Computed values

crystal; system; theory; remark; result
(0001)-oriented α-Al2O3 with its surface hydroxylated to 15.3 bridging OH per nm²; "C atom (in C3NiO3; bonded to O and Ni; one of 3 alike) of the adsorbed product of the step Ni(CO)4 → Ni(CO)3* + CO, coverage 0.73 per nm²"; PBEsol ΔSCF on r2SCAN+rVV10 geometries; "not checked against measurements; the product may have lower forms; less sure, as electrons probably drifted into a level that the hole pulls down"; core-level C 1s binding-energy shift (relative to C bonded to O and Ni in gaseous Ni(CO)4) -2.23 eV
α-cristobalite SiO2(101) with 4.9 single silanols per nm²; "C atom (in C6H20HfN3O3Sn; bonded to 3 H and N; C-N 1.47 Å; one of 2 alike) of the adsorbed product of the step Sn-O-H* + Hf(NMe2)4 → Sn-O-Hf(NMe2)3* + HNMe2 (earlier: SnCl4 binds at O-H and loses Cl as HCl, then H2O replaces the grafted group's Cl with OH, releasing HCl (three times)), coverage 0.61 per nm²"; r2SCAN ΔSCF on r2SCAN+rVV10 geometries; "not checked against measurements; the product may have lower forms"; "core-level C 1s binding-energy shift (relative to C bonded to 3 H and N in gaseous Hf(NMe2)4, a mean over 8 such atoms) 0.71 eV; initial-state part of the C 1s shift (relative to C bonded to 3 H and N in gaseous Hf(NMe2)4, a mean over 8 such atoms) 1.29 eV; final-state (screening) part of the C 1s shift (relative to C bonded to 3 H and N in gaseous Hf(NMe2)4, a mean over 8 such atoms) -0.58 eV"
bare Si(111), with adatoms and rest atoms (2×2); C atom (bonded to 2 O and C, and to Si of the surface) of intact adsorbed acetic acid, coverage 0.65 per nm²; r2SCAN ΔSCF on r2SCAN+rVV10 geometries; "not checked against measurements; the real surface's full reconstruction is left out; at best metastable, as a reacted form is lower; a bond of the surface opens"; "core-level C 1s binding-energy shift (relative to C bonded to 2 O and C in gaseous AcOH) -3.31 eV; initial-state part of the C 1s shift (relative to C bonded to 2 O and C in gaseous AcOH) 0.07 eV; final-state (screening) part of the C 1s shift (relative to C bonded to 2 O and C in gaseous AcOH) -3.38 eV"
clean m-HfO2(-111); "C atom (in C9H21O3Ti; bonded to H, O and 2 C; one of 3 alike) of the adsorbed product of the step Ti(OiPr)4 → Ti(OiPr)3* + OiPr*, coverage 0.76 per nm²"; HSE06 ΔSCF on r2SCAN+rVV10 geometries; "not checked against measurements; the product may have lower forms"; core-level C 1s binding-energy shift (relative to C bonded to H, O and 2 C in gaseous Ti(OiPr)4) 0.02 eV
bare Cu(111); "C atom (bonded to 3 H and C; one of 4 alike) of intact adsorbed (di-sec-butylamino)silane, coverage 1.14 per nm²"; r2SCAN ΔSCF on r2SCAN+rVV10 geometries; "not checked against measurements; the hole is probably overscreened in this small cell"; "core-level C 1s binding-energy shift (relative to C bonded to 3 H and C in gaseous SiH3(NsBu2), a mean over 4 such atoms, after adding the adsorbate-free surface's work function) -0.34 eV; final-state (screening) part of the C 1s shift (relative to C bonded to 3 H and C in gaseous SiH3(NsBu2), a mean over 4 such atoms, after adding the adsorbate-free surface's work function) -1.46 eV"
Si3N4(0001) (β phase, NH2: 6.0 nm⁻², NH: 6.0 nm⁻²); "C atom (in a molecule with no bond to the surface; bonded to 2 H, C and Si) of intact adsorbed (3-aminopropyl)triethoxysilane, coverage 0.67 per nm²"; HSE06 ΔSCF on r2SCAN+rVV10 geometries; not checked against measurements; core-level C 1s binding-energy shift (relative to C bonded to 2 H, C and Si in gaseous APTES) -0.67 eV
pristine W(110); "C atom (in C3NiO3; bonded to O and Ni, and to 3 W of the surface; one of 2 alike) of the adsorbed product of the step Ni(CO)4 → Ni(CO)3* + CO*, coverage 0.88 per nm²"; PBEsol ΔSCF on r2SCAN+rVV10 geometries; "not checked against measurements; the product may have lower forms"; core-level C 1s binding-energy shift (relative to C bonded to O and Ni in gaseous Ni(CO)4, after adding the adsorbate-free surface's work function) -4.23 eV